First-principles data

[PET-OMAD-S (machine-learned potential)] TiRu5Al4 (P4/mmm, No. 123): cell volume per atom = 13.3 Å³ per atom
[HSE06] MgZrPd2 (Cmcm, No. 63): near-Fermi-level density of states (DOS, window half-width ≈ 0.4 eV) = 0.522 states/eV per atom
[optB88-vdW] KAuC2 (P4/mmm, No. 123) (remark: doubtful: it includes the strain energy of another functional's geometry): ΔE_f = 0.07 eV per atom
[r²SCAN] AgAl (P4/mmm), (100) surface, 4.3 Å film (remark: doubtful): workfunction = 4.22 eV
[WC] Si7C (I-42m, No. 121), neutral vacancy on the silicon sublattice (VSi) (site 2 of 3), supercell of 32 atoms, under silicon-rich conditions (remark: doubtful: it includes the strain energy of another functional's geometry): energy of formation = 3.38 eV
[GGA-PBEsol] Mg2Cd2Zn2Se5S (C2): harmonic mean of the directional hole effective masses = 0.322 m₀, G_Hill = 18.78 GPa, Young's modulus (Voigt–Reuss–Hill average) = 50.70 GPa, frequency of the highest optical mode at Γ in the computed cell = 328.8 cm-1, excess enthalpy over a mechanical mixture of Imm2 MgCdZnS3 and Imm2 MgCdZnSe3 = -0.451 meV atom⁻¹, polycrystalline Poisson's ratio ν (Hill average) = 0.350
[r²SCAN] Sc4RhAu2Ag (R-3m, No. 166): cell volume per atom = 18.8 Å³ per atom
[HSE06+D3] Li4H16As3PC4O12 (P1): calculated bandgap energy = 6.56 eV
[TASK] Hf2NbWC4 (C2/m), (010) surface, 4.7 Å film: near-Fermi-level density of states (DOS, window half-width ≈ 0.2 eV) = 0.295 states/eV per atom
[HSE06] Mg3Pb3P2TeO14 (P321): lattice parameter along the a axis = 8.458 Å, lattice parameter c = 5.221 Å [expt.: a = 8.401, c = 5.213 Å (trigonal, polycrystal)]
[AM05] ordered Sr0.75Ca0.25Zn (P4/mmm, No. 123), substitutional hafnium impurity at the calcium site (HfCa), 1 in every 4 substituted: near-Fermi-level density of states (DOS, window half-width ≈ 0.4 eV) = 0.647 states/eV per atom
[r²SCAN+SOC] ZrB12 (zirconium dodecaboride) (Fm-3m, No. 225): ΔE_f = -0.23 eV per atom
[GGA-PBEsol] Sr2Pt2In (C2/c), (100) surface, 19.9 Å film: specific surface energy = 0.91 J/m²
[GGA-PBEsol] TaIr5 (Cmmm, No. 65), (100) facet, 7.7 Å thick: near-Fermi-level density of states (DOS, window half-width ≈ 0.2 eV) = 1.121 states/eV per atom
[GGA-PBEsol] Ga6P2As3Sb (Pmm2, No. 25), neutral arsenic self-interstitial (As_i), 24-atom simulation cell, with respect to the elemental phases: energy of formation = 2.65 eV
[HSE06] MgZn2S3 (I-4m2, No. 119), neutral sulfur self-interstitial (S_i), 30-atom supercell: calculated largest E_g near the Fermi energy = 3.610 eV, calculated gap between the highest occupied and lowest unoccupied levels = 3.610 eV